formula; system; method; remark; result
amorphous indium zinc oxide with an atomic In:Zn ratio of 5:1; "In atom (neighbours O at 2.02, 2.07, 2.09 and 2.13 Å; nearest metal In at 3.20 Å; 3.0 Å from the defect) at interstitial H (charge +1; as a hydroxyl; nearest metals Zn at 2.4 Å, In at 2.7 Å, In at 2.8 Å, In at 3.0 Å and In at 3.5 Å)"; HSE06 ΔSCF on r²SCAN geometries; "not checked against measurements; a learned potential made the glass; without the cell's charged background, about 0.2 eV higher per unit of positive charge"; ΔBE(In 3d) relative to the In mean in the defect-free film 0.45 eV
amorphous mixed oxide of indium, gallium and zinc in the atomic proportions 3:1:2; "In atom (with a share of the trapped electrons; neighbours O at 2.23, 2.25, 2.28 and 2.30 Å; nearest metal Zn at 3.10 Å; 1.66 Å from the defect) at an O vacancy with one H 3.3 Å away (charge -1; as H on metal; the missing O was bonded to 3 In and 1 Zn; the metals nearest to the vacant site are In at 1.7 Å, In at 2.1 Å, In at 2.5 Å, In at 2.7 Å and Zn at 3.7 Å)"; r²SCAN ΔSCF; "not checked against measurements; a learned potential made the glass; it may ionize in a larger cell; metals trap two of the electrons, and in HSE06 such forms are almost never as stable as charge +1; without the cell's charged background, about 0.2 eV higher per unit of positive charge"; ΔBE(In 3d) relative to the In mean in the defect-free film -0.45 eV
amorphous mixed oxide of indium, gallium and zinc in the atomic proportions 2:3:1; "In atom (neighbours O at 2.03, 2.08, 2.09 and 2.20 Å; nearest metal Zn at 3.10 Å; 2.44 Å from the defect) at an O vacancy (charge +2; the missing O was bonded to 1 In, 1 Ga and 1 Zn; nearest metals Zn at 2.3 Å, In at 2.4 Å, Ga at 2.6 Å, In at 3.0 Å and In at 3.2 Å)"; r²SCAN ΔSCF; "not checked against measurements; a learned potential made the glass; includes a lasting rearrangement of the glass; without the cell's charged background, about 0.2 eV higher per unit of positive charge"; ΔBE(In 3d) relative to the In mean in the defect-free film 1.05 eV
amorphous mixed oxide of indium, gallium and zinc in the atomic proportions 5:1:3; metal atom (of those within 4 Å) whose 1s level changes most at an O vacancy (charge +2); HSE06 ΔSCF on r²SCAN geometries; "not checked against measurements; a learned potential made the glass; without the cell's charged background, about 0.2 eV higher per unit of positive charge; some sites aren't minima in HSE06; some sites include a lasting rearrangement of the glass"; "average In 3d binding energy shift for 13 sites occupied by In, with respect to the In average in the defect-free film 0.39 eV; In 3d BE shift vs. the defect-free film's In mean (lowest of 13 In sites) -0.05 eV; In 3d binding energy minus its mean over In atoms in the defect-free film, highest of 13 sites where the atom in question is In 1.15 eV"
amorphous InGaZnO4 of low density (5.53 g/cm³); "In atom (with a share of the trapped electrons; neighbours O at 2.08, 2.26, 2.28, 2.37 and 2.38 Å; nearest metal Ga at 2.72 Å; 1.91 Å from the defect) at an O vacancy (charge 0; the missing O was bonded to 2 In and 2 Ga; nearest metals Ga at 1.8 Å, In at 1.9 Å, Ga at 2.4 Å, In at 2.6 Å and Ga at 3.4 Å)"; LAK ΔSCF on r²SCAN geometries; "not checked against measurements; a learned potential made the glass"; ΔBE(In 3d) relative to the In mean in the defect-free film -0.37 eV
amorphous In-Ga oxide (In:Ga = 2:1); "In atom (neighbours O at 2.08, 2.18, 2.19, 2.21 and 2.27 Å; H at 1.91 Å; nearest metal Ga at 3.11 Å; 1.91 Å from the defect) at an O vacancy holding two H (charge 0; as two H on metals; the missing O was bonded to 4 In; nearest metals In at 2.2 Å, In at 2.2 Å, In at 2.3 Å, In at 2.4 Å and Ga at 3.7 Å)"; r²SCAN ΔSCF; "not checked against measurements; a learned potential made the glass"; ΔBE(In 3d) relative to the In mean in the defect-free film -0.17 eV
amorphous indium gallium oxide with an atomic In:Ga ratio of 3:1; "In atom (with a share of the trapped electrons; neighbours O at 2.11, 2.21, 2.23 and 2.24 Å; nearest metal In at 2.81 Å; 2.28 Å from the defect) at an O vacancy holding one H (charge -1; as H on metal; the missing O was bonded to 4 In; nearest metals In at 2.0 Å, In at 2.3 Å, In at 2.3 Å, In at 2.3 Å and In at 3.6 Å)"; r²SCAN ΔSCF; "not checked against measurements; a learned potential made the glass; it may ionize in a larger cell; metals trap two of the electrons, and in HSE06 such forms are almost never as stable as charge +1; without the cell's charged background, about 0.2 eV higher per unit of positive charge"; ΔBE(In 3d) relative to the In mean in the defect-free film -0.57 eV
amorphous mixed oxide of indium, gallium and zinc in the atomic proportions 4:1:1; "In atom (neighbours O at 2.05, 2.15, 2.33, 2.40 and 2.52 Å; H at 1.77 Å; nearest metal Zn at 3.18 Å; 1.77 Å from the defect) at an O vacancy holding one H (charge -1; as H on metal; the missing O was bonded to 2 In, 1 Ga and 1 Zn; nearest metals Zn at 2.0 Å, In at 2.2 Å, In at 2.3 Å, Ga at 2.5 Å and Ga at 3.3 Å)"; LAK ΔSCF on r²SCAN geometries; "not checked against measurements; a learned potential made the glass; it may ionize in a larger cell; metals trap two of the electrons, and in HSE06 such forms are almost never as stable as charge +1; without the cell's charged background, about 0.2 eV higher per unit of positive charge"; ΔBE(In 3d) relative to the In mean in the defect-free film -0.28 eV
amorphous indium zinc oxide with an atomic In:Zn ratio of 1:2; "In atom (with a share of the trapped electrons; neighbours O at 2.13, 2.18, 2.26 and 2.29 Å; nearest metal In at 3.02 Å; 2.2 Å from the defect) at an O vacancy holding one H (charge -1; as H on metal; the missing O was bonded to 3 In and 1 Zn; nearest metals In at 2.2 Å, In at 2.2 Å, Zn at 2.3 Å, In at 2.3 Å and In at 3.1 Å)"; HSE06 ΔSCF on r²SCAN geometries; "not checked against measurements; a learned potential made the glass; it may ionize in a larger cell; metals trap two of the electrons, and in HSE06 such forms are almost never as stable as charge +1; without the cell's charged background, about 0.2 eV higher per unit of positive charge"; ΔBE(In 3d) relative to the In mean in the defect-free film -0.86 eV
amorphous indium zinc oxide with an atomic In:Zn ratio of 1:1; "In atom (neighbours O at 2.13, 2.14, 2.19, 2.23 and 2.29 Å; H at 1.95 Å; nearest metal Zn at 3.12 Å; 1.94 Å from the defect) at an O vacancy holding two H (charge 0; as two H on metals; the missing O was bonded to 3 In; nearest metals In at 1.9 Å, In at 2.3 Å, In at 2.4 Å, Zn at 3.2 Å and Zn at 3.3 Å)"; r²SCAN ΔSCF; "not checked against measurements; a learned potential made the glass; includes a lasting rearrangement of the glass"; ΔBE(In 3d) relative to the In mean in the defect-free film -0.12 eV
amorphous InGaZn4O7 capped with amorphous Al2O3; "In atom (bonded to 6 O at 2.15 to 2.41 Å; bonded to the added O; 0.6 Å into the amorphous InGaZn4O7 from the interface) at interstitial O (charge 0; 2.5 Å into the amorphous InGaZn4O7 from the interface) in a stack"; PBEsol ΔSCF on HSE06 geometries; "atoms' shifts narrowly missed their lab check; one small model of the interface; includes a wider rearrangement of the stack; atoms move off their sites"; "In 3d core-level shift relative to the same atom in the defect-free structure -0.08 eV; In 3d chemical shift due to initial-state effects, relative to the same atom in the defect-free system -0.10 eV; final-state contribution to the In 3d core-level shift relative to the same atom without the defect 0.02 eV"
amorphous indium gallium oxide with an atomic In:Ga ratio of 1:1; "In atom (neighbours O at 2.06, 2.08, 2.08, 2.17 and 2.18 Å; nearest metal In at 3.27 Å; 2.61 Å from the defect) at interstitial H (charge +1; as a hydroxyl; nearest metals In at 2.5 Å, In at 2.6 Å, In at 2.7 Å, Ga at 2.8 Å and Ga at 2.8 Å)"; HSE06 ΔSCF on r²SCAN geometries; "not checked against measurements; a learned potential made the glass; includes a lasting rearrangement of the glass; without the cell's charged background, about 0.2 eV higher per unit of positive charge"; ΔBE(In 3d) relative to the In mean in the defect-free film 0.37 eV